Computed values

At the PBEsol level, a (110) slab of RuTlCs2F6 [#225] (film thickness 13.0 Å) shows a density of electronic states g(E) within roughly 0.2 eV on either side of the Fermi level of 0.730 states/eV per atom, a DOS spin polarization near EF of -99.56 % and a highest spin magnetic moment among all atomic sites of 0.767 μB. According to vdW-DF3-opt2, a (100) slab of Mo4W2Ta2Ti [#12] (film thickness 12.8 Å) has a density of electronic states g(E) within roughly 0.2 eV on either side of the Fermi level of 0.780 states/eV per atom. According to PBEsol, a (10-11) slab of Pd2ScMg2 [#164] (film thickness 12.7 Å) has a density of electronic states g(E) within roughly 0.2 eV on either side of the Fermi level of 0.581 states/eV per atom. According to HSE06, a (101) slab of SnHf8 [#139] (film thickness 7.8 Å) has a density of electronic states g(E) within roughly 0.2 eV on either side of the Fermi level of 0.972 states/eV per atom. According to WC, a (10-10) slab of Zn3Mg6Sr2 [#189] (film thickness 22.1 Å) (remark: doubtful) has a density of electronic states g(E) within roughly 0.2 eV on either side of the Fermi level of 0.597 states/eV per atom. According to WC, a (110) slab of ordered Mg1.5Zn0.5In [#123] (film thickness 6.7 Å) has a density of electronic states g(E) within roughly 0.2 eV on either side of the Fermi level of 0.390 states/eV per atom. At the r²SCAN level, a (101) slab of CoIrTa4 [#124] (film thickness 7.8 Å) shows a density of electronic states g(E) within roughly 0.2 eV on either side of the Fermi level of 0.924 states/eV per atom. According to PBEsol, the (100) surface of Cs2IrFCl5 [I4mm] (14.2 Å film) has a density of electronic states g(E) within roughly 0.2 eV on either side of the Fermi level of 0.782 states/eV per atom, a DOS spin polarization near EF of -87.68 % and a highest spin magnetic moment among all atomic sites of 0.529 μB.